crystal & symmetry & system & theory & result \\
\hline
YCu2Al3 & P6/mmm & - & r2SCAN meta-GGA & magnetic moment per atom 0.00 μB/atom \\
tetragonal ScGeCl & P4/nmm, no. 129 & - & a learned potential, on slabs that it relaxed and DFT didn't & area-weighted surface energy of the Wulff shape (MLIP-relaxed slabs, no DFT relaxation) 0.56 J/m^2; area fraction of the dominant facet family in the Wulff shape (MLIP-relaxed slabs, no DFT relaxation) 54 %; Wulff shape flatness (MLIP-relaxed slabs, no DFT relaxation) 2.65; elongation of the Wulff construction from slabs optimized with a machine learning interatomic potential but not with DFT 1; Wulff shape sphericity (MLIP-relaxed slabs, no DFT relaxation) 0.78 \\
Mg6CdO7 & R-3m & - & r2SCAN meta-GGA & formation energy from the elements -2.70 eV atom⁻¹ \\
tetragonal W-Tc compound W$_{2}$Tc$_{3}$(310) surface & P4$_{2}$/mnm, no. 136 & - & r2SCAN meta-GGA & surface energy per unit area 3.12 J/m^2 \\
trigonal LiIr$_{2}$Te$_{4}$ (lithium iridium telluride) & P-3m1, no. 164 & - & r2SCAN+rVV10 & magnetic moment per atom 0.00 μB/atom \\
Ga4SeS3 & R3m & - & HSE06 hybrid DFT & calculated VBM–CBM gap 2.43 eV \\
La2OTe2 & Pmmn & - & r2SCAN meta-GGA & compression modulus 59 GPa \\
tetragonal Ta$_{5}$Ni$_{21}$Pt$_{5}$Te$_{10}$ (tantalum nickel platinum telluride) & I-4, no. 82 & - & r2SCAN meta-GGA & ρ$_{calc}$ 10.24 g/cm^3; energy relative to the most stable decomposition products 34 meV per atom; cohesive energy per atom 4.93 eV atom⁻¹; electronic density of states at the Fermi level N(E$_{F}$) 0.47 per eV per atom \\
tetragonal Cs$_{4}$Hg$_{2}$Br$_{3}$ (cesium mercury bromide) & P4/mmm, no. 123 & - & r2SCAN+rVV10 & formation energy from the elements -1.43 eV atom⁻¹ \\
orthorhombic Ca-Pt-Sn compound CaPtSn$_{2}$ & Immm, no. 71 & - & r2SCAN meta-GGA & formation energy from the elements -0.76 eV atom⁻¹ \\
orthorhombic CaLaSi$_{2}$ (calcium lanthanum silicide) & Amm2, no. 38 & - & r2SCAN meta-GGA & atomic volume 24.7 A^3/atom \\
cubic Rb$_{2}$Ti$_{2}$O$_{5}$ (rubidium titanium oxide) & P-43m, no. 215 & - & r2SCAN meta-GGA & magnetic moment per atom 0.00 μB/atom \\
tetragonal LaRu$_{2}$Si$_{2}$ (lanthanum ruthenium silicide) & I4/mmm, no. 139 & - & r2SCAN meta-GGA & modulus of rigidity (G) 80 GPa; Young modulus 197 GPa \\
Ru2Si2O9 & Cm & - & HSE06 hybrid DFT & calculated minimum vertical gap between the valence and conduction bands 2.16 eV \\
SrNi2P4 & I4/mmm & (211) surface, no spin & r2SCAN meta-GGA & WF 4.10 eV \\
orthorhombic AgTa$_{2}$Se$_{4}$ (silver tantalum selenide) & Pmc2$_{1}$, no. 26 & - & r2SCAN meta-GGA & atomic volume 23.0 A^3/atom \\